DFT results

Q: What does r2SCAN give for LaPtSi2 in Cmcm?
A: The spectral reflectance R(λ) at 450 nm is 44 %, the spectral reflectance R(λ) at 550 nm is 48 %, the spectral reflectance R(λ) at 633 nm is 49 % and the spectral reflectance R(λ) at 650 nm is 49 %.

Q: What does r2SCAN give for Nd2MgTiO6 in P21/c?
A: The shear modulus G is 92.5 GPa, the E-modulus is 234 GPa, the Poisson ratio is 0.27, the density ρ is 6.36 g/cm³, the bulk modulus B is 165 GPa and the Ranganathan–Ostoja-Starzewski anisotropy index is 0.17.

Task: estimate the r2SCAN+U result for Tl4U3PuO12 in C2/m.
Answer: average volume per atom 16 Å^3/atom

Task: estimate the r2SCAN+rVV10 result for SrYAuTe2Se in Cmcm.
Answer: energy separation ΔE to the next valence band 0.08 eV